| formula | case | functional | remark | result |
|---|---|---|---|---|
| clean (0001) surface of ruthenium | reaction Cu(dmap)2 → C10H23CuN2O2* + H* (by C-H scission; Cu(dmap)2 = bis(1-dimethylamino-2-propoxo)copper), 1.57 nm² cell, gas at 10 Pa | transition-state theory on optB88-vdW//r2SCAN+rVV10 | r2SCAN+rVV10 missed its lab check on sticking probabilities; other bonds change too | log k$_{b}$ (base 10, backward reaction, s⁻¹) at 250 °C 3.2; log10 γ (γ = reaction probability per collision) at 250 °C 0.0 |
| amorphous SiO$_{2}$ with 4.1×10¹⁴ OH/cm² | reaction O-H* + NiCp2 → O-Ni(C5H5)* + CpH (NiCp2 = bis(cyclopentadienyl)nickel), 1.45 nm² cell, gas at 10 Pa | transition-state theory on HSE06-D3(BJ)//r2SCAN+rVV10 | r2SCAN+rVV10 missed its lab check on sticking probabilities; one patch of a glass that a learned potential made; the reference surface relaxed to a lower form; the slab has a lower form | log k$_{b}$ (base 10, backward reaction, s⁻¹) at 250 °C 8.3; log10 γ (γ = reaction probability per collision) at 250 °C -5.1 |
| amorphous Al$_{2}$O$_{3}$ with 7.2×10¹⁴ OH/cm² | reaction O-H* + WCl5 → O-WCl4* + HCl at a full inhibitor layer of acetylacetone (enol) (bound by Hacac + OH* → C5H7O2* + H2O; 3.6 per nm²), less one molecule per cell,, 1.11 nm² cell, gas at 10 Pa | transition-state theory on HSE06-D3(BJ)//r2SCAN+rVV10 | not checked against measurements; a product has no bond to the surface, and might desorb; a surface atom is drawn up, over an unknown barrier; from a constrained structure, not a true saddle; one patch of a glass that a learned potential made; the slab has a lower form; the top may be a constrained point on the way into the layer; with estimated vibrations | log k$_{b}$ (base 10, backward reaction, s⁻¹) at 400 °C 3.5 |
| clean (110) surface of tungsten | reaction Hf(NO3)4 → HfN4O12* (with its ring open) at a full inhibitor layer of acetic acid (bound by AcOH → C2H3O2* + ½ H2; 7.4 per nm²), 1.48 nm² cell, gas at 10 Pa | transition-state theory on r2SCAN+rVV10 | not checked against measurements; from a constrained structure, not a true saddle; its electronic state is in doubt; other bonds change too; the inhibitors move aside, over an unknown barrier; the top may be a constrained point on the way into the layer; with estimated vibrations | log k$_{b}$ (base 10, backward reaction, s⁻¹) at 250 °C -19.4; log10 γ (γ = reaction probability per collision) at 250 °C -11.6 |